r²SCAN-L gives Pd$_{3}$Bi (Pmmn, No. 59) a formation energy of -0.23 eV per atom.
DFT-PBEsol predicts that V$_{5}$Cu (Cmmm, No. 65) has a lowest ω$_{opt}$(Γ) (< 0 if imaginary) of 154.8 cm-1.
Stillinger-Weber (force field) gives Cd$_{4}$HgSeTe$_{4}$ (R3m, No. 160) a lowest ω$_{opt}$(Γ) (< 0 if imaginary) of 27.69 cm-1.
rev-vdW-DF2 gives LaScNi$_{2}$Sn$_{2}$ (P$\bar{3}$m1, No. 164) (external pressure of 3 GPa) a density of states within about 0.2 eV of the Fermi energy of 0.480 states/eV per atom.
DFT-HSE06 gives Y$_{2}$ZnGa (Amm2, No. 38) a formation energy of -0.55 eV per atom.
PET-OMat-S (machine-learned potential) predicts that SnGeSe$_{4}$ (C2, No. 5) (-2% [100] uniaxial strain) (remark: without LO-TO splitting) has a highest phonon wavenumber at q = 0 (without LO–TO splitting) of 270 cm-1.
DFT-r2SCAN predicts that Fr$_{2}$AgBiCl$_{6}$ (Fm$\bar{3}$m, No. 225) has a formation energy of -1.57 eV per atom.
mBEEF predicts that VW$_{2}$Mo$_{5}$ (I4/mmm, No. 139) has a density of states within about 0.2 eV of the Fermi energy of 0.493 states/eV per atom.